First-principles data

HfGa (P-6m2), (11-20) surface plane, 7.8-Å-thick slab; DFT-LDA; near-Fermi-level density of states (DOS, window half-width ≈ 0.2 eV) 0.892 states/eV per atom
zinc-blende gallium bismuthide, (1 1 0) surface plane, 11.2-Å-thick slab; DFT (PBEsol) (remark: doubtful); near-Fermi-level density of states (DOS, window half-width ≈ 0.2 eV) 0.048 states/eV per atom
YIrCoSi$_{2}$ (I-4m2); DFT (PBE); near-Fermi-level density of states (DOS, window half-width ≈ 0.2 eV) 0.437 states/eV per atom
CuAu-I-type PtMn, (1 0 1) surface plane, 8.9-Å-thick slab; DFT (PBEsol) (remark: not the ground state); near-Fermi-level density of states (DOS, window half-width ≈ 0.2 eV) 0.601 states/eV per atom; spin polarisation in the vicinity of the Fermi level 3.87 %; highest spin moment of any atom 3.817 μB
Hf6C5 (C2/m), (110) surface, 14.1 Å film; r2SCAN meta-GGA; near-Fermi-level density of states (DOS, window half-width ≈ 0.2 eV) 0.342 states/eV per atom
hcp hafnium, (10-10) surface plane, 16.4-Å-thick slab; rev-vdW-DF2; near-Fermi-level density of states (DOS, window half-width ≈ 0.2 eV) 1.077 states/eV per atom
δ-TiH2 (Fm-3m), (111) surface, 5.1 Å film; DFT (PBEsol); near-Fermi-level density of states (DOS, window half-width ≈ 0.2 eV) 0.703 states/eV per atom
LaC$_{2}$ (lanthanum dicarbide), (001)-oriented film, ~13 Å thick; DFT (PBEsol); near-Fermi-level density of states (DOS, window half-width ≈ 0.2 eV) 0.330 states/eV per atom
NiAs-type SnCu (P6$_{3}$/mmc); DFT (PBE); near-Fermi-level density of states (DOS, window half-width ≈ 0.2 eV) 0.316 states/eV per atom; Fermi velocity averaged over the Fermi surface 11.89 10⁵ m/s
PtCu (C2/m), (100) surface, 6.6 Å film; r2SCAN meta-GGA; near-Fermi-level density of states (DOS, window half-width ≈ 0.2 eV) 0.817 states/eV per atom
PtGe$_{2}$ (platinum digermanide) (Pnnm), (0 0 1) surface plane, 7.3-Å-thick slab; rev-vdW-DF2 (remark: doubtful); near-Fermi-level density of states (DOS, window half-width ≈ 0.2 eV) 0.497 states/eV per atom
TiMo (Cmmm), (0 1 0) surface plane, 6.9-Å-thick slab; WC; near-Fermi-level density of states (DOS, window half-width ≈ 0.2 eV) 1.178 states/eV per atom
Si2CGe (P63mc), (10-10) surface, 8.8 Å film; DFT (PBEsol); near-Fermi-level density of states (DOS, window half-width ≈ 0.2 eV) 0.365 states/eV per atom
PdNiSi$_{2}$ (P2$_{1}$/m), (0 0 1) surface plane, 11.7-Å-thick slab; DFT-LDA; near-Fermi-level density of states (DOS, window half-width ≈ 0.2 eV) 0.413 states/eV per atom
FeB-type titanium monosilicide, (1 0 0) surface plane, 9.8-Å-thick slab; vdW-DF-cx; near-Fermi-level density of states (DOS, window half-width ≈ 0.2 eV) 0.577 states/eV per atom
TaWMo$_{3}$ (Cm); DFT (PBEsol); near-Fermi-level density of states (DOS, window half-width ≈ 0.2 eV) 0.469 states/eV per atom
antifluorite diiridium phosphide, (1 1 1) surface plane, 6.5-Å-thick slab; RPBE; near-Fermi-level density of states (DOS, window half-width ≈ 0.2 eV) 0.545 states/eV per atom
rock-salt YAs (Fm-3m), (001) surface, 8.7 Å film; DFT (PBEsol) (remark: doubtful); near-Fermi-level density of states (DOS, window half-width ≈ 0.2 eV) 0.096 states/eV per atom
Ti$_{2}$AuCu (P4mm), (1 1 0) surface plane, 9.0-Å-thick slab; PW91; near-Fermi-level density of states (DOS, window half-width ≈ 0.2 eV) 0.848 states/eV per atom
L12 Au3Ag (Pm-3m), (111) surface, 7.0 Å film; AM05; near-Fermi-level density of states (DOS, window half-width ≈ 0.2 eV) 0.479 states/eV per atom
RuNiGe$_{2}$ (Pmc2$_{1}$); r2SCAN meta-GGA (remark: doubtful); near-Fermi-level density of states (DOS, window half-width ≈ 0.2 eV) 0.172 states/eV per atom
Fe2CoNi (P4/mmm); DFT (PBEsol); near-Fermi-level density of states (DOS, window half-width ≈ 0.2 eV) 1.211 states/eV per atom; spin polarisation in the vicinity of the Fermi level -73.89 %; highest spin moment of any atom 2.767 μB
MgAl$_{2}$ (P-3m1); vdW-DF-C09; near-Fermi-level density of states (DOS, window half-width ≈ 0.2 eV) 0.354 states/eV per atom; Fermi velocity averaged over the Fermi surface 11.76 10⁵ m/s
PdNiSi (Amm2); DFT (PBEsol); near-Fermi-level density of states (DOS, window half-width ≈ 0.2 eV) 0.253 states/eV per atom